Calculated properties

HSE06 hybrid DFT predicts that the P_Si defect in beta-silicon nitride (spin-polarized, total moment 0 μB at charge state -1 and 1 μB at charge state -2) (remark: it has rearranged away from the named sites; one charge is never the lowest (negative U); from an extrapolated curve; such values missed their lab check) has an E_rel (q = -2, from the q = -1 geometry) of 1.54 eV and a Huang–Rhys factor in charge state -2, starting from the geometry of charge state -1 of 38.
r2SCAN meta-GGA predicts that the Os_Ga defect in IGZO [#10] (cation-ordered structure, total magnetic moment 2 μB for q = +1 and 3 μB for q = 0) (remark: a lower electronic state was found; one charge would lose its carrier to a band; from an extrapolated curve; such values missed their lab check) has an E_rel (q = 0, from the q = +1 geometry) of 0.93 eV and a Huang–Rhys factor in charge state 0, starting from the geometry of charge state +1 of 31.
HISS predicts that interstitial Ag in monoclinic HfO2 [P21/c] (net spin 1 μB at charge 0 and 0 μB at charge -1) (remark: one charge is never the lowest (negative U); such values missed their lab check) has an E_rel (q = 0, from the q = -1 geometry) of 1.58 eV and an E_rel (q = -1, from the q = 0 geometry) of 1.12 eV.
HISS predicts that Sb on C's site in C [Fd-3m] (net spin 0 μB at charge +1 and 1 μB at charge 0) (remark: such values missed their lab check) has an E_rel (q = +1, from the q = 0 geometry) of 0.32 eV, a Huang–Rhys factor in charge state +1, starting from the geometry of charge state 0 of 8.1, a ħΩ (charge +1, +1/0 configuration coordinate) of 39 meV, a ħΩ (charge 0, +1/0 configuration coordinate) of 33 meV and an emission linewidth at 0 K for hole capture by the 0 charge state of 0.29 eV.
r2SCAN meta-GGA gives a nearest-neighbor Va_N–Li_Ga pair in gallium nitride (μ_tot(q = 0) = 1 μB, μ_tot(q = -1) = 0 μB, q = -1 in a metastable atomic configuration) (remark: one charge is never the lowest (negative U); from an extrapolated curve; such values missed their lab check) an E_rel (q = 0, from the q = -1 geometry) of 0.73 eV and a Huang–Rhys factor in charge state 0, starting from the geometry of charge state -1 of 30.
HSE06 hybrid DFT gives the Va_Si defect in silicon (spin-polarized, total moment 1 μB at charge state +1 and 0 μB at charge state 0) (remark: the spin is unsure; a lower electronic state was found; may be wrong, to judge by measurements; from an extrapolated curve; such values missed their lab check) an E_rel (q = +1, from the q = 0 geometry) of 0.32 eV and a Huang–Rhys factor in charge state +1, starting from the geometry of charge state 0 of 23.
HSE06 hybrid DFT predicts that the S_Si defect in 4H-silicon carbide [#186] (at the k site of the Si sublattice, magnetization 0 μB (charge state 0) and 1 μB (charge state -1), metastable geometry in charge state 0) (remark: such values missed their lab check) has an E_rel (q = 0, from the q = -1 geometry) of 0.52 eV, a Huang–Rhys factor in charge state 0, starting from the geometry of charge state -1 of 6.4, a ħΩ (charge 0, 0/-1 configuration coordinate) of 76 meV, a ħΩ (charge -1, 0/-1 configuration coordinate) of 67 meV and an emission linewidth at 0 K for hole capture by the -1 charge state of 0.47 eV.
HISS gives the Os_Zr defect in monoclinic zirconia (spin-polarized, total moment 3 μB at charge state +1 and 2 μB at charge state 0) (remark: such values missed their lab check) an E_rel (q = +1, from the q = 0 geometry) of 0.93 eV, a Huang–Rhys factor in charge state +1, starting from the geometry of charge state 0 of 15, a ħΩ (charge +1, +1/0 configuration coordinate) of 54 meV, an E_rel (q = 0, from the q = +1 geometry) of 0.93 eV, a Huang–Rhys factor in charge state 0, starting from the geometry of charge state +1 of 16 and a ħΩ (charge 0, +1/0 configuration coordinate) of 53 meV.
DD-r2SCAN gives a nearest-neighbor Va_Si–Va_O pair in α-quartz silica [#154] (spin-polarized, total moment 1 μB at charge state -1 and 0 μB at charge state -2) (remark: it has rearranged away from the named sites; such values missed their lab check) an E_rel (q = -1, from the q = -2 geometry) of 1.43 eV, a Huang–Rhys factor in charge state -1, starting from the geometry of charge state -2 of 34, a ħΩ (charge -1, -1/-2 configuration coordinate) of 35 meV, an E_rel (q = -2, from the q = -1 geometry) of 1.48 eV, a Huang–Rhys factor in charge state -2, starting from the geometry of charge state -1 of 34 and a ħΩ (charge -2, -1/-2 configuration coordinate) of 36 meV.
DD-r2SCAN predicts that the Au_Ga defect in gallium phosphide (spin-polarized, total moment 1 μB at charge state -1 and 0 μB at charge state -2) (remark: such values missed their lab check) has an E_rel (q = -1, from the q = -2 geometry) of 0.14 eV, a Huang–Rhys factor in charge state -1, starting from the geometry of charge state -2 of 8.1, a ħΩ (charge -1, -1/-2 configuration coordinate) of 16 meV, an E_rel (q = -2, from the q = -1 geometry) of 0.14 eV, a Huang–Rhys factor in charge state -2, starting from the geometry of charge state -1 of 8.0 and a ħΩ (charge -2, -1/-2 configuration coordinate) of 16 meV.
HSE06 hybrid DFT predicts that a nearest-neighbor H_i–Va_O pair in zinc oxide (μ_tot(q = +2) = 1 μB, μ_tot(q = +1) = 0 μB, q = +1 in a metastable atomic configuration) (remark: one charge is never the lowest (negative U); the pair isn't bound at some charges; such values missed their lab check) has an E_rel (q = +2, from the q = +1 geometry) of 1.05 eV, a Huang–Rhys factor in charge state +2, starting from the geometry of charge state +1 of 64, a ħΩ (charge +2, +2/+1 configuration coordinate) of 14 meV, an E_rel (q = +1, from the q = +2 geometry) of 1.12 eV, a Huang–Rhys factor in charge state +1, starting from the geometry of charge state +2 of 53 and a ħΩ (charge +1, +2/+1 configuration coordinate) of 18 meV.
DD-r2SCAN predicts that the Va_Ga defect in monoclinic gallium oxide (Ga site with 4 O ligands, mean bond length 1.84 Å, net spin moment 1 μB when the charge is -2 and 0 μB when it is -3, metastable geometry at charge -3) (remark: one charge is never the lowest (negative U); an unsure charge correction; such values missed their lab check) has an E_rel (q = -2, from the q = -3 geometry) of 1.34 eV, a Huang–Rhys factor in charge state -2, starting from the geometry of charge state -3 of 32, a ħΩ (charge -2, -2/-3 configuration coordinate) of 37 meV, an E_rel (q = -3, from the q = -2 geometry) of 1.38 eV, a Huang–Rhys factor in charge state -3, starting from the geometry of charge state -2 of 30 and a ħΩ (charge -3, -2/-3 configuration coordinate) of 41 meV.